DFT results

PET-OMAD-S (machine-learned potential) predicts that ordered Hf1.5Zr0.5Al (P-3m1, no. 164) has a Hill-averaged shear modulus GH of 57.74 GPa, a Young's modulus (Voigt–Reuss–Hill average) of 147.0 GPa, a highest Γ-point phonon frequency of the simulation cell of 302.7 1/cm, an E_mix (ref. Zr2Al and Hf2Al, both P63/mmc) of 2.181 meV/atom, a ν_VRH of 0.273 and a polycrystalline P-wave velocity of 4.377 km s⁻¹.
MACE-MPA-0 (machine-learned potential) gives SrMg2Au (Cmcm, no. 63) a Hill-averaged shear modulus GH of 18.71 GPa, a Young's modulus (Voigt–Reuss–Hill average) of 46.25 GPa, a ν_VRH of 0.236, a polycrystalline P-wave velocity of 3.231 km s⁻¹, a vt (polycrystal) of 1.899 km s⁻¹ and a Debye temperature (elastic) of 209.8 K.